[r²SCAN+rVV10] a single Al adatom on Pt(100): d_min(adatom–Pt) at the lowest-energy adsorption site = 2.41 Å, vertical distance above the outermost atom of the clean surface, at the minimum-energy site = 1.34 Å, Bader charge at the preferred adsorption site = 1.87 e, absolute Hirshfeld spin moment of the adatom at its most stable site = 0.00 Bohr magnetons